## Hg1 S4 Se4 Zn7 (Pm), +2% (001) biaxial strain
Stillinger-Weber (force field) results
energy relative to the unstrained cell: 7.617 meV/atom
mean in-plane stress, positive in tension: 2.729 GPa

## Na4TeO5 (P-1), -3.6% biaxial strain in the (100) plane
GGA-PBE results
energy relative to the unstrained cell: 15.31 meV/atom
mean in-plane stress, positive in tension: -5.408 GPa

## Ge1 O4 Si1 (I-4), -1% (001) biaxial strain
CHGNet 0.3.0 (machine-learned potential) results
energy relative to the unstrained cell: 0.382 meV/atom
mean in-plane stress, positive in tension: -0.375 GPa

## Cs2 F4 Hg1 (I4/mmm), +3% (001) biaxial strain, out-of-plane dimension fixed
PBE+D3(BJ) results
energy relative to the unstrained cell: 9.570 meV/atom
mean in-plane stress, positive in tension: 2.095 GPa

## Cd2 Hg2 S3 Se1 (P3m1), -2% (10-10) biaxial strain
GGA-PBE results
energy relative to the unstrained cell: 4.624 meV/atom
mean in-plane stress, positive in tension: -1.373 GPa

## As1 Nb4 P5 Ta2 (Imm2), +1.5% (001) biaxial strain, out-of-plane dimension fixed
GGA-PBEsol results
energy relative to the unstrained cell: 10.52 meV/atom
mean in-plane stress, positive in tension: 7.164 GPa

## Hf1 O4 Ti1 (P21), -1.5% (001) biaxial strain
PET-OMat-S+D3(BJ) (machine-learned potential) results
energy relative to the unstrained cell: 6.378 meV/atom
mean in-plane stress, positive in tension: -6.526 GPa

## ZrWN2 (P-6), -1% biaxial strain in the (10-10) plane
MACE-MPA-0 (machine-learned potential) results
energy relative to the unstrained cell: -2.801 meV/atom
mean in-plane stress, positive in tension: 0.042 GPa

## Cd1 Cl2 (R-3m), shear strain of +3% between the [1-100] and [0001] directions
r²SCAN+D3(BJ) results
energy relative to the unstrained cell: 0.499 meV/atom
shear stress: 0.199 GPa

## Al1 N1, shear strain of +3.6% between the [0001] and [11-20] directions
MACE-MPA-0 (machine-learned potential) results
energy relative to the unstrained cell: 4.393 meV/atom
shear stress: 3.670 GPa

## In3GaTe2Se2 (P3m1), -1.5% uniaxial strain along [1-100]
PBE+D3(BJ) results
energy relative to the unstrained cell: 1.174 meV/atom
uniaxial stress, positive in tension: -0.817 GPa

## N2 O1 Ti1 Zr1 (Cm), uniaxial strain ∥ [100]: -0.8%
GGA-PBEsol results
energy relative to the unstrained cell: 0.386 meV/atom
uniaxial stress, positive in tension: -1.313 GPa